Computed values

tetragonal Ru2CoNiAl4 [#99] by vdW-DF3-opt1 → volume per atom 13 Å³ per atom
tetragonal Ir5CoAl4 [#123], +1% biaxial strain in the (001) plane by r²SCAN (remark: doubtful: the run may have ended in a false, metastable or unconverged electronic or spin state) → net magnetization 0.0 μB per atom
tetragonal FeAlSn [#107], +0.75% biaxial strain in the (001) plane by GGA-PBEsol → electronic DOS in a window of about ±0.2 eV centered on the Fermi energy 0.203 states/eV per atom, average vF 5.686 10⁵ m/s, spin polarization near the Fermi level 80.71 %, largest local spin magnetic moment μ_spin 1.181 μ_B, magnetocrystalline anisotropy per atom (positive favours an easy axis over an easy plane) 0.029 meV per atom, magnetocrystalline anisotropy constant K (K > 0 for an easy axis) 0.304 MJ/m³
cubic Li6Bi2SC4O16 [#203] by GGA-PBEsol → minimum optical phonon frequency ω_min at the Γ point (imaginary modes negative) -123.3 1/cm
cubic Hf3Fe [#223] by HSE (remark: not the ground state) → ΔHf 0.2 eV atom⁻¹
VHfS4 [I-4], spins alternating (110) planes by MS-B86bl → net magnetization 0.0 μB per atom
orthorhombic V2NiAl2B2 [#65], -3% biaxial strain in the (001) plane, other dimensions held by PBEsol+DMFT → computed electronic band gap 0.0 eV
tetragonal YScAu2Cd2 [#123], +3% biaxial strain in the (110) plane by LDA → electronic DOS in a window of about ±0.2 eV centered on the Fermi energy 0.534 states/eV per atom
CsNa2As [R3m] by HSE12s → computed electronic band gap 0.4 eV
triclinic C7H10N2O2 [#2], at 2 GPa by rVV10 → minimum optical phonon frequency ω_min at the Γ point (imaginary modes negative) 77.75 1/cm
monoclinic WAlO4 [#12], +3% biaxial strain in the (100) plane by r²SCAN → computed lowest direct band-gap energy E_dir 1.400 eV
monoclinic Mo2STe3 [#6] by r²SCAN+rVV10 → mean radius of the first coordination shell around the molybdenum site 2.390 Å